Calculated properties

formula & space group & case & observed & method & remark & result \\
\hline
ThCu₂Si₂ & P4/nmm & - & - & DFT-r2SCAN & - & cell length a 4.127 Å; lattice constant c 9.727 Å; ρ_calc 8.323 g/cm^3; average nearest-neighbor distance 2.543 Å; smallest interatomic separation 2.381 Å \\
Sc₂Pt₃Si₂ & - & film, in (010) orientation,, thickness ~9 Å, Zr replacing the outermost Sc atoms & - & DFT-PBEsol & - & D(E) averaged from about 0.2 eV below to about 0.2 eV above EF 0.371 states/eV per atom \\
L11 NiCu & - & (10-10) facet, thickness t = 5.8 Å & - & DFT-PBE & - & theoretical band gap Eg 0.00 eV \\
Sc3NSe3 & P-62m & C substituting for N, 16.7% C & - & PBE+D3(BJ) & - & cell length a 6.650 Å; lattice constant c 3.560 Å; avg. dopant–NN distance (3 neighbors) 2.025 Å; per-atom volume change ΔV/V0 -0.163 % \\
ordered Hf₀.₅Zr₀.₅SiO₄ & I-4 & V_Si (q = 0) center (site 2 of 2), supercell size: 24 atoms & - & DFT-HSE06 & - & theoretical largest gap near EF 3.290 eV; theoretical HOMO-LUMO gap 2.620 eV; total magnetic moment per cell 4 μB; largest on-site spin moment 0.693 μB \\
HfTi₂Ta₂NbN₆ & Pmm2 & - & - & DFT-PBE & - & ρ_calc 10.61 g/cm^3; average nearest-neighbor distance 2.171 Å; cell length a 3.106 Å; unit cell dimension b 4.377 Å; lattice constant c 9.362 Å; avg. distance from Nb to its 6 NNs 2.216 Å \\
ordered PbS₀.₈Se₀.₂ & Immm & (0 1 0) facet, thickness t = 8.9 Å & - & DFT (LDA) & doubtful: it includes the strain energy of another functional's geometry & surface energy per unit area 0.37 J/m2 \\
InAlO₃ & R3m & (11-20) facet, thickness t = 4.9 Å & - & DFT-PBEsol & - & surface energy per unit area 1.49 J/m2 \\
Ga₂AlPAs₂ & P3m1 & - & - & DFT-PBEsol & - & compression modulus 75 GPa \\
RuGeO₄ & Cmmm & (0 1 0) facet, thickness t = 6.3 Å & - & DFT-PBEsol & - & E_vac − EF 6.11 eV \\
LiBr & - & film, in (001) orientation,, thickness ~14 Å, Na replacing the outermost Li atoms & - & DFT-PBE & - & electron affinity (EA) 0.78 eV \\
Ga₃Al₃As₃SbP₂ & P31m & Zn_Ga center, substituted fraction x = 1/9 & - & DFT-r2SCAN & doubtful & energy of substitution 0.82 eV \\
Al₄HfZrC₅ & R3m & - & - & RPBE & - & D(E) averaged from about 0.4 eV below to about 0.4 eV above EF 0.154 states/eV per atom \\
O3-LiMoO₂ & - & (11-20) facet, thickness t = 8.3 Å & - & DFT-PBE & - & E_vac − EF 3.21 eV \\
CoNiSi4 & P4/mmm & Zn substituting for Co, 1 in 4 & - & TPSS & doubtful: it includes the strain energy of another functional's geometry & energy of substitution 3.68 eV \\
2H-AlN & - & Oᵢ (q = 0) center, 36-atom cell, Al-rich growth conditions & - & DFT-r2SCAN & doubtful & formation enthalpy 1.46 eV \\
α-CdSO₄ & - & (1 0 0) facet, thickness t = 6.6 Å & - & PBE+D3(BJ) & doubtful: it includes the strain energy of another functional's geometry & surface energy per unit area 0.63 J/m2 \\
Ge₃C & P3m1 & V_C (q = 0) center (site 1 of 2), supercell size: 32 atoms & - & DFT-PBEsol & - & D(E) averaged from about 0.4 eV below to about 0.4 eV above EF 0.186 states/eV per atom \\
SrCd & Pm-3m & - & a = 4.011 Å (CsCl type) & DFT-PBEsol & - & cell length a 3.983 Å \\
In₂GaSb₃ & P3m1 & - & - & AM05 & - & compression modulus 43 GPa \\
Cd₃S₂Te & P-3m1 & - & - & DFT-PBE & - & V/N 23.3 Å³ per atom \\
L12 Ni₃In & - & (1 1 1) facet, thickness t = 6.5 Å & - & RPBE & - & D(E) averaged from about 0.2 eV below to about 0.2 eV above EF 1.183 states/eV per atom; spin polarization ratio near the Fermi energy -59.71 %; largest on-site spin moment 0.418 μB \\
β-Si3N4 & P63/m & (0001) surface, 4.4 Å film & Si3N4 (phase not stated): mean surface energy = 1.8 J/m² (clean powder) & DFT-PBE & - & surface energy per unit area 2.85 J/m2 \\
ordered Hf₀.₂₅Zr₀.₂₅Ti₀.₅O₂ & P1 & - & - & DFT-PBE & - & V/N 11.0 Å³ per atom \\
YAlO₃ & R-3c & (11-20) facet, thickness t = 10.5 Å & - & DFT (LDA) & - & electron affinity (EA) 2.74 eV \\
NbSeSBr₂ & C2/m & - & - & r²SCAN+D3(BJ) & - & conduction-band effective mass 1.34 m_e \\
Fe₄Co₃Pd & Im-3m & V_Co (q = 0) center, supercell size: 32 atoms & - & DFT (LDA) & - & total magnetic moment per cell 64.52 μB; largest on-site spin moment 2.725 μB \\
ordered Sn₀.₂₅Ge₀.₇₅ & R3m & (11-20) facet, H-capped slab of thickness 4.2 Å & - & DFT-PBEsol & - & surface energy γ relative to the bulk crystal and gas-phase H₂ 0.350 J/m2 \\
GeSi5 & Pm & Ga substituting for Si (site 1 of 10), 2.5% Ga & - & DFT-PBEsol & - & cell length a 6.707 Å; unit cell dimension b 3.878 Å; lattice constant c 9.513 Å; avg. dopant–NN distance (4 neighbors) 2.406 Å; per-atom volume change ΔV/V0 0.340 % \\
LiAg₂Ga & Fm-3m & (1 1 0) facet, thickness t = 4.4 Å & - & DFT-PBE & doubtful & D(E) averaged from about 0.2 eV below to about 0.2 eV above EF 0.358 states/eV per atom \\
Sn₂PbGe₃Se₆ & - & free-standing 2D crystal & - & DFT-HSE06 & - & theoretical band gap Eg 1.44 eV \\
MoSTe & Cm & free-standing 2D crystal, thickness 1 layer & - & PBE+D2 & - & ionization potential 5.08 eV \\